Simulation summary

crystal, symmetry, method, vacuum-level shift from one side of a freestanding layer to the other [eV]
monoclinic Sb₃AsTe₆, Cm, r²SCAN+D4, 0.01
tetragonal Bi₂OTe₂, P4/nmm, r²SCAN+rVV10, 0.00
rhombohedral bismuth selenide, R3̄m, r²SCAN+rVV10, 0.00
InGeTe, R-3m, rev-vdW-DF2, 0.00
Sn2As2Te5, P-3m1, vdW-DF-cx, 0.00
monoclinic WO₂ClF, Cc, r²SCAN+D4, 0.62
monoclinic AsTe₂, C2/m, r²SCAN+D4, 0.00
orthorhombic germanium monosulfide, -, r²SCAN+rVV10, 0.00
triclinic Ge₄TeS₃, P1̄, r²SCAN+D4, 0.06